With a learned potential, which relaxed it where DFT didn't, we obtain for KAuSi (Pnma, no. 62) a volume after relaxation with a machine-learning potential only of 27.51 Å³/atom, a MLFF formation energy at the MLFF-optimized geometry of -0.003 eV/atom and a MLIP E<sub>hull</sub> (MLIP-relaxed structure) of 167 meV atom⁻¹.

Calculations on ScTiPS (R3m, no. 160) with a learned potential, which relaxed it where DFT didn't yield a volume after relaxation with a machine-learning potential only of 16.65 Å³/atom, a MLFF formation energy at the MLFF-optimized geometry of -1.578 eV/atom and a MLIP E<sub>hull</sub> (MLIP-relaxed structure) of 119 meV atom⁻¹.

With a learned potential, which relaxed it where DFT didn't, we obtain for CaReH<sub>8</sub> (I-4, no. 82) a volume after relaxation with a machine-learning potential only of 9.10 Å³/atom, a MLFF formation energy at the MLFF-optimized geometry of -0.066 eV/atom and a MLIP E<sub>hull</sub> (MLIP-relaxed structure) of 140 meV atom⁻¹.

Calculations on Ti<sub>2</sub>MoP<sub>2</sub>H<sub>2</sub> (R-3m, no. 166) with a learned potential, which relaxed it where DFT didn't yield a volume after relaxation with a machine-learning potential only of 11.40 Å³/atom, a MLFF formation energy at the MLFF-optimized geometry of -0.710 eV/atom and a MLIP E<sub>hull</sub> (MLIP-relaxed structure) of 45 meV atom⁻¹.